DFT results

MgSnSe2 in Pm
functional: HSE06@PBE
calculated energy gap: 1.47 eV

VS2 (vanadium disulfide), free-standing 2D crystal, bilayer, 180° twist, S above a hollow site
functional: rSCAN
density of states within about 0.2 eV of the Fermi energy: 0.152 states/eV per atom
electron spin polarization in an energy window around EF: -58.94 %
largest local spin magnetic moment μ_spin: 0.912 μ_B

S1 Se2 Zn3 in I-4m2, no. 119
functional: DFT (r2SCAN)
atomic volume: 21.6 Å³ per atom

Re3Ga in I4/mmm
functional: PET-OMat-S (machine-learned potential)
atomic volume: 14.9 Å³ per atom

BiSbSTe2, sheet, two layers, turned 180°, Te over Te
functional: PBE+D3(BJ)
remark: doubtful
calculated lowest direct bandgap: 0.532 eV

Cd2 Mg1 Se1 Te3 Zn1 in Pm, no. 6, (1,1) superlattice
functional: DFT (PBEsol)
hole eff. mass (directional harmonic avg.): 0.201 mₑ

ordered PtGe0.5Si0.5 in Pmc2_1, no. 26
functional: DFT (r2SCAN)
mass density: 12.90 g cm⁻³
mean nearest-neighbour (NN) spacing: 2.431 Å
a: 3.660 Å
b-axis lattice constant: 6.057 Å
cell length c: 5.700 Å
average bond length from Pt to its 6 closest atoms: 2.564 Å

B1 Ga1 Li4 Sb2 in R-3m, no. 166, (2,2) superlattice
functional: DFT (PBE)
atomic volume: 17.3 Å³ per atom

O4 Ti1 W1 in Cmmm, no. 65
functional: PET-OMAD-S (machine-learned potential)
atomic volume: 10.7 Å³ per atom

ordered SnS0.5Se0.5 in R-3m, no. 166
functional: DFT (LDA)
atomic volume: 24.3 Å³ per atom

Ag1 Au1 Cs2 O2 in C2/m, no. 12, (1,1) superlattice
functional: AM05
remark: doubtful: it includes the strain energy of another functional's geometry
enthalpy of formation: -0.76 eV atom⁻¹

ordered SnS0.25Se0.75 in Pm, no. 6
functional: rev-vdW-DF2
mass density: 5.804 g cm⁻³
mean nearest-neighbour (NN) spacing: 2.740 Å
a: 4.426 Å
b-axis lattice constant: 4.158 Å
cell length c: 11.57 Å
angle between the a and c axes of the conventional cell: 90.05 °

InS (indium monosulfide), free-standing 2D crystal, bilayer, one layer rotated by 180°, S directly above S
functional: SevenNet-l3i5+D3(BJ) (machine-learned potential)
bilayer binding energy: 0.181 J/m²

PtSe2 (platinum diselenide), free-standing 2D crystal, bilayer, 0° twist, Se over deeper-lying Se
functional: DFT (LDA)
bilayer binding energy: 0.333 J/m²

Hg1 S1 Se1 Zn1 in R3m, no. 160
functional: SevenNet-l3i5 (machine-learned potential)
enthalpy of formation: -0.44 eV atom⁻¹

Hf2N (dihafnium nitride) in P4_2/mnm, no. 136
functional: DFT (PBE)
remark: doubtful: it includes the strain energy of another functional's geometry
enthalpy of formation: -1.33 eV atom⁻¹